Relaxed structures from a DFT study of an N vacancy near the interface of Si3N4 on the polar faces of Al0.25Ga0.75N

They can include metastable forms and reference structures, such as a clean host or a free molecule. Learned potentials proposed many of the starting structures, and made any amorphous part.

A periodic cell (Al20Ga55H21N145Si50, net moment 1 μB), relaxed in r2SCAN:
291
Lattice="11.4786 0 0 -0.4415 11.4701 0 -0.3003 -0.2072 23.7841" pbc="T T T"
H 7.269 10.334 0.014
N 10.192 1.204 0.475
N 0.038 6.635 0.537
N 9.171 4.412 0.678
N 6.986 1.986 0.782
N 3.829 2.719 0.831
N 0.745 3.526 0.837
N 6.087 5.032 0.765
N 2.118 8.904 0.836
N 10.556 9.686 0.816
N 4.301 11.082 0.772
N 1.63 0.421 0.941
N 3.097 5.811 0.946
N 8.3 7.375 0.913
N 5.238 8.046 0.904
N 7.464 10.429 1
Ga 8.737 2.504 1.242
Ga 10.135 7.863 1.327
Al 9.244 10.974 1.312
Ga 6.532 0.283 1.421
Ga 3.354 0.898 1.431
Al 0.399 1.684 1.353
Ga 5.684 3.195 1.397
Ga 10.947 4.877 1.4
Ga 7.832 5.577 1.442
Al 4.76 6.274 1.448
Ga 1.784 7.054 1.371
Al 0.832 10.194 1.41
Ga 2.574 4.101 1.451
Ga 6.982 8.638 1.532
Ga 3.895 9.334 1.489
N 9.221 10.944 3.231
N 0.351 1.763 3.268
N 8.785 2.526 3.251
N 10.956 4.854 3.313
N 10.095 7.85 3.288
N 0.851 10.084 3.322
N 6.521 0.212 3.367
N 3.483 0.962 3.376
N 5.656 3.331 3.356
N 2.567 4.062 3.397
N 7.819 5.557 3.364
N 4.818 6.336 3.372
N 1.723 7.12 3.368
N 6.942 8.62 3.44
N 3.889 9.327 3.413
Ga 1.677 0.454 3.916
Ga 10.09 1.25 3.939
Ga 6.992 2.02 3.926
Al 3.03 5.835 3.915
Ga 10.538 9.654 3.933
Ga 3.895 2.762 3.981
Ga 0.797 3.526 3.965
Ga 9.192 4.298 3.956
Al 6.085 5.067 3.978
Ga -0.045 6.619 3.995
Ga 8.325 7.352 3.972
Al 5.212 8.09 4.007
Al 2.129 8.863 3.991
Ga 7.449 10.438 3.966
Ga 4.335 11.151 4.026
N 2.978 5.852 5.837
N 1.685 0.47 5.889
N 10.088 1.239 5.89
N 6.982 1.963 5.893
N 3.886 2.761 5.921
N 0.764 3.555 5.92
N 9.238 4.318 5.909
N 6.109 5.059 5.867
N 8.327 7.375 5.906
N 5.19 8.148 5.886
N 2.155 8.86 5.892
N 10.525 9.655 5.889
N 7.415 10.458 5.919
N -0.051 6.572 5.951
N 4.358 11.139 5.975
Al 6.538 0.217 6.519
Ga 8.752 2.511 6.51
Ga 5.663 3.264 6.521
Ga 2.561 4.058 6.522
Al 10.971 4.81 6.527
Ga 7.875 5.592 6.522
Ga 4.753 6.337 6.49
Al 1.706 7.105 6.487
Ga 6.977 8.646 6.516
Al 3.885 9.377 6.516
Ga 0.824 10.154 6.543
Ga 9.202 10.929 6.54
Ga 3.447 0.976 6.561
Ga 0.376 1.748 6.557
Ga 10.085 7.882 6.555
N 6.524 0.215 8.417
N 8.748 2.518 8.449
N 10.977 4.797 8.424
N 4.792 6.341 8.434
N 1.704 7.107 8.377
N 3.91 9.34 8.405
N 3.419 1.015 8.524
N 0.409 1.709 8.526
N 5.632 3.295 8.472
N 2.605 4.011 8.484
N 7.83 5.611 8.475
N 10.071 7.921 8.512
N 6.943 8.631 8.467
N 0.839 10.202 8.515
N 9.203 10.931 8.49
Ga 9.177 4.327 9.043
Al 6.081 5.069 8.987
Ga -0.058 6.607 9.018
Al 5.207 8.098 9.013
Ga 10.077 1.252 9.112
Ga 6.973 1.995 9.078
Al 3.906 2.769 9.112
Ga 0.834 3.523 9.136
Ga 3.003 5.823 9.077
Ga 2.144 8.867 9.104
Ga 7.419 10.426 9.081
Ga 4.301 11.143 9.063
Al 1.713 0.465 9.163
Ga 8.296 7.399 9.195
Ga 10.553 9.716 9.182
N 5.996 5.073 10.828
N -0.065 6.65 10.944
N 5.222 8.092 10.9
N 7.042 1.913 11.031
N 3.924 2.767 11.014
N 9.179 4.293 10.96
N 2.915 5.849 11.027
N 7.436 10.38 11.043
N 4.251 11.044 11.002
N 1.68 0.456 11.082
N 10.065 1.29 11.056
N 0.809 3.498 11.135
N 2.177 8.806 11.072
N 10.556 9.766 11.201
Ga 10.941 4.862 11.527
Ga 4.723 6.296 11.537
Ga 7.054 8.521 11.476
Ga 6.454 0.133 11.593
Al 8.765 2.55 11.6
Ga 10.079 7.929 11.567
Al 3.934 9.269 11.596
Ga 3.471 0.975 11.716
Al 0.347 1.706 11.655
Ga 5.718 3.224 11.65
Al 1.64 7.081 11.664
Ga 2.606 4.052 11.781
Ga 7.594 5.089 11.838
Ga 9.123 11.026 11.756
Ga 0.956 10.129 11.864
H 0.246 1.49 13.233
H 3.641 1.084 13.289
N 6.097 0.013 13.434
N 9.02 2.915 13.409
N 5.019 6.073 13.43
N 6.995 8.227 13.374
N 10.811 5.195 13.46
N 8.11 5.749 13.539
N 1.389 7.153 13.536
N 9.98 7.805 13.452
N 4.066 8.672 13.537
N 2.942 4.272 13.659
N 9.036 -0.025 13.804
N 5.542 3.086 13.813
N 1.583 9.826 13.811
H 0.015 4.534 13.87
H 4.281 9.602 13.937
H 6.521 3.352 13.968
Si 9.195 4.537 13.969
Si 8.399 7.404 13.991
Si 5.497 7.588 14.009
Si -0.212 6.836 14.101
Si 4.547 4.629 14.214
H 0.443 2.633 14.297
Si 2.389 8.336 14.304
H 9.332 10.941 14.351
Si 5.627 1.338 14.489
Si 6.968 11.178 14.484
Si 8.87 1.696 14.585
N 0.549 3.373 15.006
Si 2.168 3.888 15.122
Si 0.907 10.591 15.111
N 7.291 1.366 15.161
N 1.534 0.791 15.387
N 10.682 10.63 15.538
N 9.215 4.296 15.631
N 3.353 2.736 15.725
N 5.702 7.646 15.723
N 8.471 7.867 15.693
N 4.663 0.455 15.788
N 10.109 1.812 15.802
N 6.591 10.164 15.779
N 4.698 4.84 15.944
N -0.39 6.796 15.855
Si 10.632 3.433 16.048
N 2.817 8.033 15.99
Si -0.084 0.788 16.151
Si 3.028 1.172 16.153
H 9.062 5.094 16.234
N 1.942 5.251 16.241
Si 7.039 8.582 16.289
Si 9.802 7.584 16.742
Si 4.382 7.912 16.725
Si 4.537 3.346 16.838
N 1.297 10.002 16.75
Si 5.271 10.85 16.777
H 6.431 2.074 16.929
Si 0.496 5.752 17
Si 3.434 5.392 17.051
Si -0.351 10.18 17.158
N 4.257 9.553 17.38
N 11.086 4.205 17.477
Si 2.522 9.146 17.452
N 5.699 2.37 17.582
H 6.812 6.033 17.687
N 2.598 1.344 17.801
N 10.299 8.907 17.794
N -0.129 0.295 17.875
N 9.397 6.428 17.932
N 4.055 6.7 17.944
N 6.854 0.112 18.028
N 7.086 8.757 18.003
N 3.489 4.006 18.057
H 2.048 0.605 18.212
N 0.605 6.747 18.436
H 8.764 2.129 18.487
Si 7.928 5.982 18.645
Si 7.373 10.353 18.732
Si 2.667 2.732 18.794
Si 10.068 3.879 18.913
Si 5.918 1.273 19.005
N 9.653 2.197 18.978
N 8.359 4.421 19.196
Si 10.566 6.509 19.219
N 2.112 8.842 19.19
Si 10.368 0.674 19.28
N 8.978 10.664 19.361
Si 10.109 9.289 19.497
Si 6.5 8.118 19.569
Si 4.274 6.274 19.669
N 4.977 -0.064 19.806
N 1.291 3.024 19.824
Si 1.604 7.264 19.793
N 10.93 4.979 19.934
N 3.804 2.305 19.986
N 5.426 4.901 20.014
N 2.564 5.857 20.125
N 7.499 6.855 20.096
N 4.893 7.918 20.122
N 6.398 2.473 20.23
N 9.899 7.764 20.168
N 6.639 9.747 20.169
Si 7.111 4.04 20.293
N 2.141 0.315 20.37
Si 1.719 10.059 20.434
Si 1.124 4.651 20.47
N -0.027 9.881 20.451
Si 3.774 0.742 20.65
Si 4.894 3.37 20.611
Si 4.781 9.733 20.655
Si 1.125 1.593 20.912
N 10.987 0.929 21.002
H -0.387 10.694 20.97
Si 8.694 7.367 21.32
N 0.705 7.366 21.414
H 0.165 8.232 21.372
N 3.139 9.874 21.529
Si 7.261 10.089 21.769
N 8.367 0.279 22.013
N 7.347 4.319 22.033
N 0.774 4.829 22.184
N 9.545 6.027 22.215
N 8.207 8.742 22.172
H 7.562 0.821 22.35
N 4.073 0.943 22.329
N 4.508 3.65 22.267
N 5.531 10.146 22.258
Si 9.804 1.255 22.374
N 1.666 2.296 22.397
N 10.105 3.035 22.376
H 5.475 6.143 22.389
Si -0.164 6.242 22.5
Si 8.955 4.404 22.688
Si 5.764 4.753 22.795
Si 4.05 10.828 22.808
Si 3.422 2.415 22.895
Si 0.367 3.35 22.897
H 1.891 8.677 23.598
H 10.203 9.457 23.576
H 7.944 7.326 23.685
H 4.965 7.894 23.667

A periodic cell (Al20Ga55H21N145Si50, charge +3), relaxed in HSE06:
291
Lattice="11.4786 0 0 -0.4415 11.4701 0 -0.3003 -0.2072 23.7841" pbc="T T T"
H 7.295 10.294 0.032
N 10.195 1.203 0.475
N 0.036 6.634 0.54
N 9.173 4.411 0.685
N 6.991 1.983 0.815
N 3.831 2.717 0.832
N 0.749 3.525 0.838
N 6.089 5.03 0.77
N 2.123 8.903 0.847
N 10.56 9.68 0.838
N 4.304 11.078 0.77
N 8.304 7.374 0.94
N 5.248 8.046 0.931
N 1.634 0.419 0.974
N 3.098 5.809 0.99
N 7.468 10.417 1.019
Ga 8.746 2.498 1.228
Al 0.401 1.683 1.349
Ga 10.138 7.857 1.336
Al 9.249 10.973 1.311
Ga 6.535 0.274 1.41
Ga 3.365 0.896 1.425
Ga 5.683 3.194 1.387
Ga 10.953 4.875 1.387
Ga 7.832 5.573 1.444
Al 4.766 6.272 1.45
Ga 1.784 7.056 1.366
Al 0.837 10.19 1.418
Ga 2.574 4.091 1.45
Ga 3.899 9.334 1.49
Ga 6.989 8.631 1.561
N 9.226 10.942 3.241
N 0.353 1.762 3.275
N 8.79 2.518 3.255
N 10.963 4.85 3.311
N 10.095 7.844 3.321
N 0.857 10.078 3.334
N 6.524 0.208 3.372
N 3.494 0.957 3.382
N 5.658 3.325 3.358
N 2.571 4.054 3.407
N 7.826 5.553 3.391
N 4.827 6.334 3.382
N 1.728 7.119 3.378
N 3.894 9.326 3.425
N 6.952 8.614 3.487
Ga 1.685 0.453 3.889
Ga 10.097 1.248 3.928
Ga 6.995 2.018 3.903
Ga 9.208 4.282 3.93
Al 3.038 5.831 3.892
Ga 10.546 9.658 3.914
Ga 3.899 2.756 3.971
Ga 0.802 3.523 3.95
Al 6.078 5.055 3.96
Ga -0.029 6.606 3.977
Ga 8.33 7.343 3.984
Al 5.203 8.082 4.002
Al 2.135 8.859 3.987
Ga 7.454 10.451 3.95
Ga 4.342 11.148 4.021
N 2.997 5.846 5.844
N 1.691 0.468 5.884
N 10.096 1.23 5.896
N 6.985 1.966 5.899
N 3.888 2.753 5.926
N 0.77 3.549 5.921
N 9.255 4.294 5.904
N 6.092 5.041 5.862
N 5.176 8.134 5.899
N 2.157 8.858 5.902
N 10.536 9.663 5.887
N 7.42 10.473 5.925
N -0.029 6.559 5.952
N 8.329 7.364 6.003
N 4.366 11.135 5.987
Ga 7.858 5.505 6.435
Ga 6.932 8.689 6.44
Al 6.538 0.229 6.513
Ga 3.447 0.969 6.538
Ga 0.386 1.743 6.535
Ga 8.759 2.491 6.493
Ga 5.655 3.25 6.508
Ga 2.564 4.054 6.496
Al 10.984 4.799 6.512
Ga 4.761 6.321 6.494
Al 1.729 7.098 6.472
Ga 10.162 7.89 6.483
Al 3.879 9.379 6.508
Ga 0.837 10.162 6.525
Ga 9.211 10.928 6.525
N 6.536 0.221 8.437
N 10.983 4.799 8.428
N 7.818 5.545 8.443
N 1.721 7.102 8.379
N 3.916 9.337 8.412
N 3.421 1.004 8.516
N 0.414 1.706 8.524
N 8.755 2.508 8.455
N 5.625 3.288 8.484
N 2.605 4.014 8.473
N 4.824 6.324 8.477
Ga 8.3 7.361 8.54
N 10.098 7.917 8.517
N 6.933 8.642 8.472
N 0.837 10.196 8.518
N 9.208 10.92 8.495
Ga 9.205 4.303 9.007
Al 6.082 5.031 9.019
Ga -0.029 6.597 9.004
Al 5.198 8.095 9.007
Ga 4.303 11.144 9.042
Al 1.718 0.464 9.143
Ga 10.092 1.244 9.089
Ga 6.975 2.01 9.064
Al 3.887 2.76 9.075
Ga 0.846 3.515 9.113
Ga 3.015 5.811 9.066
Ga 2.144 8.867 9.085
Ga 7.432 10.437 9.06
Ga 10.559 9.725 9.173
N 9.187 4.325 10.948
N 6.089 4.995 10.928
N 0.005 6.642 10.944
N 5.185 8.097 10.912
N 10.074 1.292 11.041
N 3.881 2.769 10.985
N 2.974 5.835 11.024
N 7.456 10.433 11.044
N 4.27 11.052 10.997
N 1.697 0.475 11.076
N 7.04 2.005 11.052
N 0.808 3.51 11.12
N 2.155 8.811 11.069
N 10.57 9.814 11.214
Ga 10.975 4.864 11.541
Ga 6.445 0.229 11.589
Al 0.357 1.719 11.64
Al 8.803 2.549 11.571
Ga 5.616 3.181 11.64
Ga 4.759 6.271 11.569
Al 3.874 9.29 11.599
Ga 3.475 0.981 11.698
Ga 7.732 5.256 11.734
Al 1.724 7.059 11.676
Ga 6.704 8.873 11.699
Ga 2.591 4.054 11.789
Ga 10.531 8.045 11.762
Ga 9.142 11.067 11.818
Ga 1.018 10.194 11.893
H 0.23 1.484 13.211
H 3.721 1.114 13.276
N 6.119 0.008 13.416
N 8.951 2.957 13.369
N 5.035 6.062 13.442
N 6.984 8.2 13.381
N 10.83 5.188 13.46
N 8.134 5.766 13.468
N 1.381 7.177 13.53
N 10.008 7.791 13.497
N 4.065 8.672 13.537
N 5.561 3.12 13.715
N 2.935 4.284 13.654
N 9.04 0.005 13.809
N 1.589 9.847 13.805
H 6.53 3.363 13.947
H 0.012 4.509 13.891
Si 9.213 4.552 13.955
Si 8.412 7.414 14.004
H 4.281 9.592 13.953
Si 5.465 7.567 14.054
Si 4.534 4.623 14.226
Si -0.183 6.801 14.162
H 0.459 2.629 14.328
Si 2.386 8.356 14.325
H 9.343 11.001 14.384
Si 5.596 1.334 14.464
Si 6.972 11.214 14.505
Si 8.85 1.743 14.577
N 0.551 3.391 15.006
N 7.267 1.403 15.132
Si 2.173 3.902 15.137
Si 0.905 10.612 15.113
N 1.53 0.811 15.371
N 10.678 10.65 15.518
N 9.211 4.314 15.607
N 3.382 2.743 15.69
N 5.698 7.657 15.738
N 8.464 7.854 15.688
N 4.661 0.465 15.758
N 10.109 1.838 15.758
N 6.594 10.173 15.768
N 4.701 4.836 15.94
N -0.391 6.779 15.875
N 2.815 8.044 15.989
Si -0.092 0.804 16.144
Si 3.025 1.187 16.145
Si 10.629 3.451 16.051
H 9.037 5.088 16.236
N 1.942 5.259 16.245
Si 7.039 8.594 16.303
Si 4.375 7.928 16.747
N 1.284 10.008 16.732
Si 4.534 3.346 16.849
Si 9.8 7.581 16.762
Si 5.272 10.866 16.786
H 6.428 2.071 16.942
Si 0.495 5.741 17.032
Si 3.435 5.397 17.059
Si -0.367 10.194 17.148
N 4.243 9.572 17.36
N 11.074 4.213 17.479
Si 2.509 9.162 17.456
N 5.684 2.358 17.577
H 6.813 6.044 17.697
N 2.586 1.367 17.78
N 10.289 8.915 17.78
N -0.143 0.311 17.851
N 9.397 6.424 17.937
N 4.056 6.706 17.943
N 6.835 0.12 18.023
N 7.082 8.77 18.002
N 3.487 4.007 18.05
H 2.043 0.625 18.196
N 0.599 6.755 18.439
H 8.704 2.156 18.638
Si 7.927 5.989 18.66
Si 7.365 10.367 18.735
Si 2.676 2.733 18.803
Si 10.063 3.889 18.926
Si 5.887 1.284 19.018
N 9.661 2.211 18.967
N 8.361 4.43 19.209
Si 10.566 6.515 19.235
N 2.109 8.849 19.178
Si 10.367 0.685 19.279
N 8.976 10.676 19.343
Si 10.102 9.3 19.49
Si 6.5 8.125 19.576
Si 4.275 6.28 19.678
N 4.977 -0.072 19.806
N 1.312 3.035 19.833
Si 1.602 7.27 19.793
N 10.94 4.984 19.936
N 3.841 2.284 19.956
N 5.423 4.905 20.024
N 2.563 5.866 20.119
N 7.496 6.861 20.102
N 4.891 7.928 20.113
N 6.407 2.484 20.226
N 9.887 7.777 20.166
N 6.641 9.754 20.169
Si 7.107 4.056 20.303
N 2.138 0.325 20.35
N -0.028 9.892 20.427
Si 1.717 10.069 20.422
Si 1.134 4.663 20.477
Si 4.9 3.366 20.615
Si 3.772 0.727 20.653
Si 4.781 9.739 20.654
Si 1.128 1.6 20.91
H -0.386 10.701 20.949
N 10.99 0.934 20.997
Si 8.688 7.375 21.327
H 0.145 8.226 21.344
N 0.691 7.367 21.395
N 3.137 9.892 21.515
Si 7.26 10.092 21.772
N 8.373 0.276 22.015
N 7.343 4.328 22.039
N 0.776 4.833 22.188
N 9.543 6.032 22.216
N 8.195 8.741 22.185
H 7.562 0.835 22.298
N 4.065 0.942 22.33
N 4.505 3.644 22.267
N 5.528 10.147 22.254
Si 9.808 1.255 22.372
N 1.664 2.296 22.399
N 10.105 3.035 22.384
H 5.452 6.144 22.399
Si -0.171 6.241 22.492
Si 8.955 4.407 22.69
Si 5.758 4.754 22.793
Si 4.05 10.829 22.801
Si 3.418 2.413 22.893
Si 0.365 3.35 22.895
H 1.891 8.686 23.611
H 10.21 9.449 23.6
H 7.948 7.334 23.714
H 4.99 7.895 23.696

A periodic cell (Al20Ga55H21N145Si50, charge +2, net moment 1 μB), relaxed in HSE06:
291
Lattice="11.4786 0 0 -0.4415 11.4701 0 -0.3003 -0.2072 23.7841" pbc="T T T"
H 7.299 10.308 0.027
N 10.196 1.203 0.476
N 0.038 6.634 0.537
N 9.174 4.411 0.682
N 6.991 1.983 0.814
N 3.831 2.717 0.832
N 0.749 3.525 0.837
N 6.088 5.029 0.768
N 10.561 9.682 0.836
N 4.305 11.077 0.77
N 8.305 7.374 0.93
N 5.245 8.044 0.925
N 2.122 8.902 0.852
N 1.635 0.418 0.971
N 3.098 5.809 0.986
N 7.47 10.42 1.015
Ga 8.745 2.5 1.236
Ga 10.139 7.859 1.333
Al 9.25 10.972 1.318
Ga 6.536 0.274 1.417
Ga 3.365 0.895 1.43
Al 0.403 1.682 1.353
Ga 5.684 3.194 1.393
Ga 10.951 4.875 1.391
Ga 7.832 5.574 1.442
Ga 1.783 7.054 1.372
Al 0.836 10.19 1.424
Ga 2.576 4.092 1.454
Al 4.765 6.271 1.455
Ga 3.9 9.332 1.494
Ga 6.988 8.632 1.551
N 9.226 10.938 3.245
N 0.354 1.76 3.275
N 8.791 2.518 3.257
N 10.962 4.85 3.313
N 10.098 7.842 3.307
N 0.856 10.077 3.338
N 6.526 0.205 3.375
N 3.493 0.956 3.384
N 5.659 3.324 3.361
N 2.572 4.053 3.408
N 7.825 5.55 3.378
N 4.827 6.331 3.384
N 1.727 7.116 3.38
N 3.896 9.323 3.426
N 6.949 8.614 3.469
Ga 1.685 0.451 3.899
Ga 10.096 1.246 3.934
Ga 6.996 2.015 3.912
Ga 9.203 4.286 3.942
Al 3.038 5.83 3.903
Ga 10.544 9.649 3.926
Ga 3.9 2.755 3.978
Ga 0.801 3.522 3.956
Al 6.085 5.055 3.97
Ga -0.035 6.609 3.988
Ga 8.33 7.342 3.976
Al 5.211 8.081 4.011
Al 2.136 8.856 3.993
Ga 7.452 10.44 3.962
Ga 4.343 11.145 4.027
N 2.995 5.844 5.846
N 1.691 0.463 5.888
N 10.095 1.228 5.897
N 6.986 1.959 5.9
N 3.891 2.751 5.929
N 0.77 3.547 5.921
N 9.249 4.301 5.91
N 6.104 5.043 5.869
N 8.331 7.361 5.944
N 5.189 8.131 5.904
N 2.161 8.854 5.902
N 10.532 9.649 5.896
N 7.42 10.457 5.931
N -0.038 6.562 5.958
N 4.366 11.131 5.988
Al 6.542 0.218 6.519
Ga 3.449 0.965 6.547
Ga 0.385 1.739 6.542
Ga 8.758 2.494 6.499
Ga 5.662 3.251 6.516
Ga 2.566 4.051 6.504
Al 10.982 4.8 6.516
Ga 7.868 5.545 6.47
Ga 4.764 6.318 6.499
Al 1.723 7.096 6.478
Ga 10.118 7.876 6.518
Ga 6.964 8.655 6.476
Al 3.888 9.371 6.512
Ga 0.833 10.152 6.532
Ga 9.21 10.923 6.53
N 6.537 0.215 8.436
N 10.988 4.794 8.425
N 1.721 7.099 8.38
N 3.918 9.331 8.412
N 3.422 1 8.52
N 0.415 1.701 8.525
N 8.754 2.504 8.454
N 5.629 3.283 8.486
N 2.608 4.008 8.476
N 7.822 5.554 8.456
N 4.821 6.316 8.473
N 10.085 7.909 8.527
N 6.942 8.628 8.479
N 0.84 10.19 8.519
N 9.209 10.918 8.494
Ga 8.294 7.355 8.866
Ga 9.206 4.3 9.01
Al 6.084 5.026 9.029
Ga -0.031 6.595 9.008
Al 5.2 8.086 9.01
Ga 4.306 11.138 9.05
Ga 10.09 1.241 9.095
Ga 6.976 2.002 9.075
Al 3.892 2.756 9.085
Ga 0.847 3.511 9.117
Ga 3.014 5.809 9.072
Ga 2.149 8.862 9.095
Ga 7.432 10.429 9.068
Al 1.718 0.458 9.151
Ga 10.559 9.719 9.178
N 9.191 4.328 10.944
N 6.102 4.992 10.931
N -0.005 6.641 10.943
N 5.197 8.079 10.907
N 10.068 1.296 11.043
N 3.894 2.766 10.991
N 2.965 5.834 11.027
N 7.45 10.406 11.043
N 4.269 11.046 10.998
N 1.693 0.463 11.08
N 7.04 1.983 11.055
N 0.813 3.502 11.121
N 2.172 8.808 11.072
N 10.566 9.797 11.209
Ga 10.976 4.86 11.532
Ga 6.454 0.187 11.593
Al 0.354 1.712 11.642
Al 8.79 2.564 11.57
Ga 5.644 3.194 11.639
Ga 7.789 5.444 11.635
Ga 4.762 6.263 11.561
Ga 6.856 8.703 11.597
Al 3.906 9.278 11.601
Ga 3.477 0.973 11.699
Al 1.705 7.067 11.677
Ga 10.372 7.995 11.692
Ga 2.598 4.051 11.786
Ga 9.133 11.055 11.796
Ga 0.999 10.163 11.885
H 0.231 1.49 13.215
H 3.708 1.113 13.278
N 6.109 0.019 13.422
N 8.951 2.952 13.369
N 10.817 5.195 13.45
N 5.026 6.08 13.443
N 6.985 8.231 13.396
N 8.115 5.774 13.457
N 1.387 7.169 13.536
N 9.999 7.803 13.489
N 4.063 8.68 13.539
N 5.568 3.129 13.721
N 2.942 4.284 13.654
N 9.034 0.006 13.804
N 1.582 9.841 13.807
H 6.537 3.378 13.946
H -0.001 4.522 13.882
Si 9.188 4.559 13.93
H 4.277 9.605 13.945
Si 8.403 7.415 14.001
Si 5.473 7.588 14.041
Si -0.193 6.815 14.14
Si 4.541 4.637 14.221
H 0.456 2.64 14.315
Si 2.386 8.354 14.32
H 9.334 10.996 14.372
Si 5.606 1.346 14.462
Si 6.966 11.21 14.497
Si 8.85 1.739 14.569
N 0.552 3.397 15
N 7.27 1.401 15.138
Si 2.174 3.906 15.13
Si 0.903 10.613 15.111
N 1.53 0.813 15.373
N 10.677 10.656 15.52
N 9.207 4.324 15.589
N 3.377 2.747 15.695
N 5.695 7.662 15.735
N 8.462 7.856 15.691
N 4.663 0.474 15.761
N 10.108 1.844 15.757
N 6.594 10.179 15.773
N 4.7 4.84 15.941
N -0.392 6.787 15.866
Si 10.622 3.461 16.033
N 2.812 8.048 15.992
Si -0.092 0.81 16.14
Si 3.026 1.189 16.143
H 9.035 5.101 16.213
N 1.941 5.261 16.245
Si 7.037 8.596 16.297
Si 4.375 7.932 16.742
N 1.283 10.015 16.735
Si 4.533 3.35 16.845
Si 9.801 7.585 16.753
Si 5.272 10.87 16.78
H 6.424 2.071 16.936
Si 0.491 5.748 17.018
Si 3.435 5.401 17.056
Si -0.367 10.2 17.147
Si 2.509 9.164 17.45
N 4.243 9.577 17.361
N 11.067 4.219 17.467
N 5.685 2.364 17.578
H 6.811 6.051 17.694
N 2.588 1.368 17.781
N 10.29 8.918 17.778
N -0.144 0.316 17.852
N 9.397 6.43 17.935
N 4.055 6.71 17.942
N 6.836 0.124 18.025
N 7.081 8.773 18.001
N 3.489 4.012 18.052
H 2.042 0.627 18.193
N 0.599 6.756 18.434
H 8.717 2.154 18.593
Si 7.927 5.994 18.654
Si 7.364 10.369 18.732
Si 2.676 2.736 18.8
Si 10.061 3.893 18.915
Si 5.892 1.287 19.014
N 9.657 2.214 18.969
N 8.358 4.434 19.203
Si 10.566 6.518 19.229
N 2.109 8.851 19.177
Si 10.366 0.688 19.277
N 8.975 10.679 19.343
Si 10.102 9.302 19.486
Si 6.5 8.128 19.572
Si 4.274 6.284 19.673
N 4.978 -0.066 19.807
N 1.308 3.037 19.829
Si 1.601 7.272 19.788
N 10.937 4.985 19.93
N 3.832 2.291 19.963
N 5.422 4.909 20.024
N 2.562 5.868 20.117
N 7.496 6.864 20.099
N 4.891 7.931 20.113
N 6.403 2.488 20.224
N 9.889 7.779 20.163
N 6.64 9.757 20.168
Si 7.106 4.06 20.299
N 2.138 0.326 20.352
N -0.027 9.895 20.424
Si 1.718 10.07 20.42
Si 1.13 4.664 20.472
Si 4.898 3.37 20.614
Si 3.772 0.732 20.653
Si 4.781 9.743 20.652
Si 1.128 1.603 20.908
H -0.386 10.704 20.946
N 10.989 0.937 20.996
Si 8.689 7.377 21.322
H 0.145 8.226 21.344
N 0.691 7.367 21.394
N 3.138 9.894 21.514
Si 7.26 10.093 21.77
N 8.373 0.277 22.016
N 7.344 4.329 22.037
N 0.774 4.832 22.184
N 9.544 6.032 22.213
N 8.196 8.743 22.179
H 7.564 0.834 22.308
N 4.065 0.943 22.33
N 4.505 3.645 22.267
N 5.529 10.15 22.253
Si 9.809 1.256 22.375
N 1.665 2.298 22.397
N 10.106 3.036 22.384
H 5.456 6.143 22.397
Si -0.17 6.242 22.491
Si 8.956 4.408 22.689
Si 5.759 4.754 22.793
Si 4.05 10.83 22.802
Si 3.419 2.414 22.894
Si 0.366 3.352 22.895
H 1.89 8.685 23.615
H 10.213 9.456 23.597
H 7.95 7.331 23.704
H 4.979 7.889 23.69
